DFT results

Within PBEsol, SrEu4Ag5 (P4/mmm) is found to have a volume of 26.0 Å³/atom.